{"compound": "θ-Al2O3", "system": "aluminum–oxygen divacancy (V_{Al}–V_{O}), charge -2, spin 1/2, on the Al site with 4 O at a mean 1.77 Å and the O site with 3 Al at a mean 1.83 Å, about Cs symmetry, nucleus: Al with 6 O at 1.81 to 2.08 Å, part of the defect, 7.56 Å from the atom with the most spin", "method": "r²SCAN on HSE06 geometries", "quadrupole coupling eQVzz/h of ²⁷Al [MHz]": -11.6, "net spin on the atom (in its Voronoi cell) [electrons]": 0.000}
{"compound": "BAs (F-43m) with Si on 6.25% of the As sites (2.3×10²¹ cm⁻³)", "system": "periodic array of neutral dopants, at the undoped r2SCAN lattice, no spin-orbit coupling", "method": "LAK on r²SCAN geometries", "remark": "not checked against measurements", "Fermi level below the valence band edge (undoped host with as many holes in jellium) [eV]": 0.587}
{"compound": "F_O defect in a-Ga-Zn-O (Ga/Zn = 1/1)", "system": "charge +1, as a fluoride ion, with F bonded to Ga at 1.85 Å, Zn at 2.06 Å", "method": "r2SCAN", "remark": "a learned potential made the glass", "highest harmonic wavenumber of the defect's atoms, with the host held [cm-1]": 477, "Bader charge of that F [e]": -0.78}
{"compound": "OH-covered SiO2 (0001) surface (α-quartz model) with 9.7 silanediol-type hydroxyls per nm², counted as OH", "system": "etch step (*O)2SiF(OH) + HF(g) + HF(g) → (*O)SiF2(OH) + *OH + HF(g) (HF breaking the Si-O back bond, with a second HF as the proton's relay), 1.44 nm² cell", "method": "HSE06-D3(BJ)//r²SCAN+rVV10", "remark": "r2SCAN+rVV10 missed its lab check on barriers; a higher saddle may lie on the way; the saddle may be that of another motion", "transition-state energy (relative to the separated reactants) [eV]": 0.78}
{"compound": "(001)-oriented polar orthorhombic ZrO2 (space group Pca2_1) between short-circuited titanium-terminated TiN(111) electrodes", "system": "8 cation planes thick, rock-salt TiN strained to fit the film, abrupt single-domain model, polarization counted from cubic fluorite, with 1/2 O added and 1/2 H added for each outermost cation at its top interface, polarized toward the top interface, planes counted from the interface that the polarization points away from", "method": "r²SCAN+rVV10", "remark": "not checked against measurements", "out-of-plane polar cation-anion offset in cation plane 2 [Å]": 0.26, "out-of-plane polar cation-anion offset in cation plane 3 [Å]": 0.27, "out-of-plane polar cation-anion offset in cation plane 4 [Å]": 0.28, "out-of-plane polar cation-anion offset in cation plane 5 [Å]": 0.28, "out-of-plane polar cation-anion offset in cation plane 6 [Å]": 0.28, "out-of-plane polar cation-anion offset in cation plane 7 [Å]": 0.28}
{"compound": "IrO2", "space_group": "P42/mnm", "system": "P at a vacancy trap on the O sublattice, P next to 3 Ir and 1 O", "method": "r²SCAN+rVV10 on rescaled r²SCAN geometries", "remark": "not checked against measurements", "binding energy of interstitial P to the vacancy (positive if they attract, without zero-point energy) [eV]": 2.61, "binding energy of interstitial P to the vacancy (positive if they attract, with zero-point energy from r2SCAN) [eV]": 2.63}
{"compound": "a-In–Ga–Zn–O with cation ratio In:Ga:Zn = 2:3:1", "system": "O atom (bonded to 2 Ga and 1 Zn; 2.38 Å from the defect) at an O vacancy (charge 0; the missing O was bonded to 2 In and 1 Ga; nearest metals Ga at 1.5 Å, In at 2.4 Å, In at 2.5 Å, Zn at 2.9 Å and Ga at 2.9 Å)", "method": "r2SCAN", "remark": "not checked against measurements; a learned potential made the glass; with the core hole its sign may differ", "initial-state O 1s binding-energy shift (relative to its element's mean in the defect-free film) [eV]": -0.07, "initial-state O 1s binding-energy shift (relative to the same atom without the defect) [eV]": -0.02}
{"compound": "a-In–Ga–Zn–O with cation ratio In:Ga:Zn = 1:2:1", "system": "O atom (bonded to 1 In, 1 Ga and 1 Zn; 3.05 Å from the defect) at an O vacancy holding one H (charge +1; as H on metal; the missing O was bonded to 1 In and 2 Ga; nearest metals Ga at 1.8 Å, In at 2.3 Å, Zn at 2.8 Å, Zn at 2.8 Å and Zn at 3.1 Å)", "method": "r2SCAN", "remark": "not checked against measurements; a learned potential made the glass; without the cell's charged background, about 0.2 eV higher per unit of positive charge; with the core hole its sign may differ", "initial-state O 1s binding-energy shift (relative to its element's mean in the defect-free film) [eV]": -0.35, "initial-state O 1s binding-energy shift (relative to the same atom without the defect) [eV]": -0.04}
{"compound": "NH2 on GaN(0001) carrying F at a 3:4 ratio to the top Ga atoms", "system": "coverage 0.95 per nm², intact", "method": "r²SCAN+rVV10", "remark": "the slab has an unscreened polarization field; a bond of the surface opens", "deformation energy of the surface [eV]": 0.52, "deformation energy of the adsorbate [eV]": 0.12, "interaction energy of the deformed adsorbate and surface [eV]": -2.74, "nonlocal dispersion term of the adsorption energy [eV]": -0.13, "zero-point energy change on adsorption [eV]": 0.15, "highest harmonic wavenumber of the adsorbate [cm-1]": 3525}
{"compound": "beta-Ga2O3", "space_group": "C2/m", "system": "hafnium incorporated on the gallium sublattice adjacent to magnesium incorporated on the gallium sublattice (Hf_{Ga}–Mg_{Ga}), in its lowest form at each charge", "method": "HSE06", "remark": "the supercell may bias an open shell's anisotropy; not checked against measurements", "change in formation energy at a hydrostatic volume change of -1.5% (charge +1, Fermi level at the valence band top) [meV]": 200, "change in formation energy at a hydrostatic volume change of +1.5% (charge +1, Fermi level at the valence band top) [meV]": -199, "change in formation energy at -2% biaxial strain in the (001) plane (charge +1, Fermi level at the valence band top) [meV]": 353, "change in formation energy at +2% biaxial strain in the (001) plane (charge +1, Fermi level at the valence band top) [meV]": -267, "change in formation energy at -1% strain under uniaxial stress along [100] (charge +1, Fermi level at the valence band top) [meV]": 40, "change in formation energy at +1% strain under uniaxial stress along [100] (charge +1, Fermi level at the valence band top) [meV]": -36}
{"compound": "a-InGaZnO4 model prepared by cooling at 3 K/ps", "system": "random O atom, defect-free", "method": "r²SCAN with a full core hole", "remark": "such values missed their lab check; a learned potential made the glass", "onset of the O K-edge absorption (where the cross-section reaches 0.25 Mb, with 1 eV broadening, calibrated to ZnO's measured peak, mean over the 3 sites where it's bonded to 1 Ga and 3 Zn) [eV]": 532.38, "onset of the O K-edge absorption (where the cross-section reaches 0.25 Mb, with 1 eV broadening, calibrated to ZnO's measured peak, mean over the 5 sites where it's bonded to 2 In and 1 Ga) [eV]": 531.78, "onset of the O K-edge absorption (where the cross-section reaches 0.25 Mb, with 1 eV broadening, calibrated to ZnO's measured peak, mean over the 5 sites where it's bonded to 2 In, 1 Ga and 1 Zn) [eV]": 532.16, "onset of the O K-edge absorption (where the cross-section reaches 0.25 Mb, with 1 eV broadening, calibrated to ZnO's measured peak, mean over the 3 sites where it's bonded to 2 In and 2 Zn) [eV]": 531.67, "onset of the O K-edge absorption (where the cross-section reaches 0.25 Mb, with 1 eV broadening, calibrated to ZnO's measured peak, mean over the 3 sites where it's bonded to 3 In and 1 Zn) [eV]": 531.57}
{"compound": "CHf", "space_group": "Fm-3m", "system": "vacancy-mediated migration of cadmium, on C's site, paired with a vacancy of C", "method": "RPBE on r²SCAN geometries", "remark": "the same calculation in r2SCAN missed its lab check", "activation energy of diffusion at a fixed vacancy concentration [eV]": 3.42}
{"compound": "Ir(EtCp)(cod) adsorbed on Ir(100)", "system": "cod: 1,5-cyclooctadiene", "method": "RPBE//rev-vdW-DF2", "remark": "the same calculation in rev-vdW-DF2 missed its lab check", "adsorption energy (negative if bound) [eV]": 0.14, "formation energy (against Ir(s), CH4(g) and H2(g)) [eV]": 17.82}
{"compound": "gaseous Fe(dmbd)(CO)3", "system": "name: tricarbonyl(2,3-dimethylbutadiene)iron", "method": "binary-encounter-Bethe (BEB) theory on Hartree-Fock orbitals with an ωB97M-V threshold", "remark": "not checked against measurements; its ionization threshold is unsure", "peak total electron-impact ionization cross section [Å²]": 24.0, "electron energy at the peak of the ionization cross section [eV]": 89}
{"compound": "clean Al(111)", "system": "F atom (bonded to C; one of 2 alike) of intact adsorbed CF2, coverage 0.91 per nm²", "method": "r²SCAN ΔSCF on r²SCAN+rVV10 geometries", "remark": "its lab check passed, but had no case like this; at best metastable, as a reacted form is lower", "core-level F 1s binding energy (from the Fermi level, calibrated to one measured line) [eV]": 685.60}
{"compound": "the gas-phase ligand exchange IrCl3 + SiH2I2 → IrCl2I + SiH2ClI", "method": "ωB97M-V//ωB97X-D3(BJ)", "remark": "not checked against measurements; strong spin-orbit coupling is left out", "activation enthalpy at 298 K (from separated reactants, triplet path) [kJ/mol]": -49.8}
{"compound": "NNb2", "space_group": "P-31m", "system": "chromium incorporated on the niobium sublattice (Cr_{Nb})", "method": "r2SCAN", "remark": "not checked against measurements", "solution energy (against bulk Cr and bulk Nb) [eV]": 1.48}
{"compound": "Zr substituting for Al at the Σ5 (210)[001] symmetric tilt grain boundary in CsCl-type NiAl", "system": "one Zr atom per 0.37 nm² of boundary, pulled along its normal at 0 K with the lateral lattice held, 88-site bicrystal 5.7 Å across at its narrowest with boundaries 14 Å apart, strain counted from the clean bicrystal's length, tension positive", "method": "PBEsol", "normal stress (at 0% strain) [GPa]": -1.5, "normal stress (at 3% strain) [GPa]": 5.4, "normal stress (at 6% strain) [GPa]": 10.5, "normal stress (at 9% strain) [GPa]": 14.7, "normal stress (at 12% strain) [GPa]": 18.2, "normal stress (at 15% strain) [GPa]": 19.6}
{"compound": "zinc-blende SiGe", "space_group": "F-43m", "system": "P on Ge's site next to Sb on Si's site, an ordered alloy, charge +1, spin 1/2, about C3v symmetry, nucleus: Si with 4 Ge at 2.38 to 2.40 Å, 6.44 Å from the atom with the most spin, mean of 3 alike", "method": "HSE06", "remark": "rough, as it's sensitive to the k-mesh; the isotropic part lacks core polarization", "principal ²⁹Si hyperfine value (smallest in size) [MHz]": -14.6, "principal ²⁹Si hyperfine value (middle in size) [MHz]": -16.0, "principal ²⁹Si hyperfine value (largest in size) [MHz]": -19.0}
{"compound": "the aqueous equilibrium [Cd(H3SiO4)(H2O)5]⁺ + H3SiO4⁻ ⇌ [Cd(H3SiO4)2(H2O)4] + H2O", "system": "ligand, in any protonation state: silicate", "method": "r²SCAN-D4/SMD//B3LYP-D4 with no outer waters", "remark": "the same calculation in ωB97M-V/SMD missed its lab check; the method's mean absolute error on like measurements is 10.1 log units", "log10 of the binding constant at 25 °C": 8.9}
{"compound": "H-terminated Ge(001)-(2×1) except at the reaction site", "system": "reaction SiH3Cl(g) → SiH3* + Cl* (dissociative adsorption; SiH3 goes to the Ge atom and Cl to the Sn atom) at neighbouring atoms of two dimers in one row (bare Ge and bare Sn), 2.56 nm² cell", "method": "transition-state theory on HSE06-D3(BJ)//r²SCAN+rVV10 with a ωB97M-V cluster correction", "remark": "r2SCAN+rVV10 missed its lab check on barriers", "log10 of the rate of crossing the barrier in s⁻¹ (from the gas at 1 Torr, per free site, 300 °C)": 1.0, "log10 of the rate of crossing the barrier in s⁻¹ (from the gas at 1 Torr, per free site, 400 °C)": 1.2, "log10 of the rate of crossing the barrier in s⁻¹ (from the gas at 1 Torr, per free site, 500 °C)": 1.3, "log10 of the rate constant of crossing the barrier in s⁻¹ (from the adsorbed state, 300 °C)": 6.7, "log10 of the rate constant of crossing the barrier in s⁻¹ (from the adsorbed state, 400 °C)": 7.5, "log10 of the rate constant of crossing the barrier in s⁻¹ (from the adsorbed state, 500 °C)": 8.0}
{"compound": "solution-phase reaction HF + Sc(OH)2(NHScF2(H2O))(H2O) → Sc(OH)2(NH2)(H2O) + ScF3(H2O) (H2O solvent)", "system": "undissociated molecules at 1 mol/L in pure water, no explicit solvent", "method": "r²SCAN-D4/SMD//B3LYP-D4", "remark": "checked against only a few measurements; the continuum hydrates HF too weakly", "Gibbs energy of reaction at 25 °C [kJ/mol]": -113.3}
{"compound": "beta-N4Si3", "system": "silicon on the nitrogen site adjacent to silicon on the nitrogen site (Si_{N}–Si_{N}), charge -1, spin 1/2, on the N site with 3 Si at a mean 1.73 Å and the N site with 3 Si at a mean 1.73 Å, about C1 symmetry, nucleus: Si with 4 Si at 2.17 to 2.25 Å, part of the defect, 2.17 Å from the atom with the most spin", "method": "PBEsol on HSE06 geometries", "remark": "this charge is never the stable one; the isotropic part lacks core polarization", "isotropic ²⁹Si hyperfine coupling a [MHz]": -8.12, "axial ²⁹Si hyperfine coupling b (A∥ = a + 2b) [MHz]": -1.59}
{"compound": "a bilayer of HfSSe (Se-Hf-S from the bottom) on GaSe midway between AbbA BaC and AbbA CbA stacking", "system": "sites lettered from the bottom, anions in capitals, strained to a common lattice", "method": "rev-vdW-DF2", "remark": "not checked against measurements", "electrostatic potential step (vacuum above minus below) [mV]": -5.4}